First-principles data

PBEsol gives AlAuCa6 in C2/m, #12 a theoretical band gap of 0.00 eV.